Q: What does PBE0-D3(BJ)//ωB97X-D3(BJ) give for dissociative electron attachment to gas-phase TaCl5 yielding TaCl4⁻ + Cl (remark: not checked against measurements; a ground state's spin is unsure)?
A: The thermochemical threshold energy at 0 K is 1.84 eV.

Q: What does PBEsol ΔSCF on r2SCAN+rVV10 geometries give for a C atom (in C6H15O3Si; bonded to 2 H, O and C; one of 3 alike) of reacted Si(OEt)4 (split into C6H15O3Si (on O and Zn) and C2H5O (on Zn)) on bare amorphous InGaZnO4 (coverage 0.86 per nm²) (remark: not checked against measurements; one small patch, and a learned potential made the glass; other products may be lower)?
A: The core-level C 1s binding-energy shift (relative to C bonded to 2 H, O and C in gaseous Si(OEt)4) is 0.43 eV.

Q: What does transition-state theory on PBE0-D3(BJ) with Lindemann falloff give for the gas-phase reaction Al(CH3CH(CH2)CH3)2(N(CH3)2) → AlH(CH3CH(CH2)CH3)(N(CH3)2) + CH3C(CH2)CH3 (remark: the same calculation in ωB97M-V missed its lab check on main-group rates)?
A: The log10 of the rate constant in s⁻¹ (300 °C, in 100 Pa of N2) is 1.4.

Q: What does r2SCAN+rVV10//rev-vdW-DF2 give for C–O bond scission in cyclo[CH(O)CHCHCHCH]* to give C5H5* and O* on Ru(10-15) (remark: not checked against measurements)?
A: The reaction energy (each species adsorbed separately) is -1.57 eV.

Q: What does ωB97M-V//ωB97X-D3(BJ) give for the product complex of the gas-phase ligand exchange MoO2Br2 + SiH(CH3)3 → MoH(O)2Br + SiBr(CH3)3 (singlet) (remark: not checked against measurements)?
A: The enthalpy at 298 K relative to the separated reactants is -9.3 kJ/mol.

Task: estimate the r2SCAN + harmonic transition-state theory result for a regular Si-O bond near the interface of SiO2 on Si(001) (0.7 Å into the amorphous SiO2 from interface 1, total charge 0, reaction: among the atoms of Si-O + H2, a step that breaks H-H and forms Si-H and O-H) (remark: one path at one site in one model; a more direct path may be much lower; only H's modes are counted; no tunnelling; not checked against measurements).
Answer: kinetic isotope effect on the forward rate, hydrogen over deuterium (at 125 °C) 1.6, kinetic isotope effect on the forward rate, hydrogen over deuterium (at 400 °C) 1.8, kinetic isotope effect on the reverse rate, hydrogen over deuterium (at 125 °C) 3.9 and kinetic isotope effect on the reverse rate, hydrogen over deuterium (at 400 °C) 2.5

Task: estimate the PBEsol ΔSCF on r2SCAN+rVV10 geometries result for a surface Hf atom (bonded to 5 O and N; 1.3 Å below the surface's top heavy atom; one of 4 alike) of aminated m-HfO2(001) (3.8 μ-NH2 nm⁻², 3.8 μ-OH nm⁻²) (remark: its lab check passed, but had no case like this; the surface is metastable, as it has a lower form; its calibration, in a metal, may not carry over; less sure for a transition metal in a compound).
Answer: core-level Hf 4f7/2 binding energy (from the vacuum level, calibrated to one measured line) 20.25 eV

Q: What does rev-vdW-DF2 give for an adlayer of atomic Si on Si-terminated MnP-type RhSi(011) (axes b < a < c) (1.58 nm² cell) (remark: not checked against measurements)?
A: The mean formation energy per adsorbate (0.6 per nm², against SiH4(g) and H2(g)) is -0.57 eV, the mean formation energy per adsorbate (2.5 per nm², against SiH4(g) and H2(g)) is -0.51 eV, the mean formation energy per adsorbate (7.6 per nm², against SiH4(g) and H2(g)) is -0.37 eV, the mean formation energy per adsorbate (10.1 per nm², against SiH4(g) and H2(g)) is -0.37 eV, the mean formation energy per adsorbate (12.6 per nm², against SiH4(g) and H2(g)) is -0.36 eV and the mean formation energy per adsorbate (15.2 per nm², against SiH4(g) and H2(g)) is -0.31 eV.

Q: What does r2SCAN give for S on As's site in CuAu-I ordered InGaAs2 (P-4m2) (In and Ga in alternate (001) planes (the real alloy is mostly random), charge +1) (remark: such values missed their lab check; one k-point can split like atoms by about 0.3 eV)?
A: The initial-state As 3d binding-energy shift from the perfect crystal (mean over 4 atoms 4.0 Å from the defect's centre) is 0.26 eV, the initial-state As 3d binding-energy shift from the perfect crystal (mean over 4 atoms 4.1 Å from the defect's centre) is 0.25 eV and the initial-state As 3d binding-energy shift from the perfect crystal (mean over 3 atoms 4.3 Å from the defect's centre) is 0.24 eV.

Task: estimate the LAK on r2SCAN geometries result for an O atom (bonded to 3 In; 3.95 Å from the defect) at interstitial H (charge -1; as H on metal; nearest metals In at 1.8 Å, In at 2.0 Å, Ga at 2.8 Å, In at 3.1 Å and Zn at 3.2 Å) in amorphous 2:2:1 indium-gallium-zinc oxide (remark: such values missed their lab check; a learned potential made the glass; usually not the lowest form at this charge).
Answer: quadrupole coupling C_Q of ¹⁷O 4.28 MHz

Task: estimate the r2SCAN+rVV10 result for the band of the Si-O stretch of OH bonded to Si (mixed with the motion of the slab's own bonds; one mode per cell) at the reacting site before the step O-SiH3* + H2O → O-SiH2(OH)* + H2 (earlier: SiH3(NiPr2) binds at O-H and loses NiPr2 as HNiPr2) on alpha-cristobalite SiO2 (101) surface carrying 4.9 × 10¹⁴ single silanols/cm² (1.6 nm² per periodic cell) (remark: not checked against measurements).
Answer: infrared intensity (per cell, field normal to the surface) 22 km/mol

Task: estimate the PBEsol on HSE06 geometries result for a complex of Fe in an interstitial position and In on a lattice site in diamond cubic silicon (charge state +1, S = 2, approximately Cs symmetry) (remark: another electronic state than HSE06's; not a gapped ground state in this method).
Answer: net spin on all the Fe atoms 2.28 electrons, net spin on all the In atoms 0.09 electrons and net spin on all the Si atoms 1.62 electrons

Q: What does LAK on r2SCAN geometries give for an O atom (bonded to 1 Ga and 2 Zn; 3.68 Å from the defect) at an O vacancy (charge +2; the missing O was bonded to 2 In and 1 Ga; nearest metals In at 2.2 Å, Ga at 2.5 Å, In at 2.5 Å, Zn at 3.4 Å and In at 3.9 Å) in amorphous 1:1:2 indium-gallium-zinc oxide (remark: such values missed their lab check; a learned potential made the glass; includes a lasting rearrangement of the glass)?
A: The quadrupole coupling C_Q of ¹⁷O is 4.19 MHz.

Task: estimate the harmonic transition-state theory on RPBE//rev-vdW-DF2 result for the elementary step TiI4* → TiI3* + I* on the Si-terminated (210) surface of TiSi (cell with b < c < a).
Answer: log10 of the forward rate constant in s⁻¹ (200 °C) 12.3, log10 of the forward rate constant in s⁻¹ (300 °C) 12.3, log10 of the forward rate constant in s⁻¹ (400 °C) 12.3, log10 of the backward rate constant in s⁻¹ (300 °C, per site at unit coverages) 9.0 and log10 of the reaction probability per collision from the gas (300 °C) 0.0

Q: What does ωB97M-V without VV10//ωB97X-D3(BJ) give for gaseous SbS (name: antimony monosulfide)?
A: The dipole moment is 2.44 D.

Q: What does scalar-relativistic Hartree-Fock give for a single gas-phase pair of neutral K and Rb atoms (state: lowest found, energy reference: free atoms) (remark: not checked against measurements)?
A: The interaction energy (0.6 Å apart) is 757.5 eV, the interaction energy (0.7 Å apart) is 481.0 eV, the interaction energy (0.8 Å apart) is 321.7 eV, the interaction energy (0.9 Å apart) is 218.7 eV, the interaction energy (1 Å apart) is 148.9 eV and the interaction energy (1.1 Å apart) is 104.8 eV.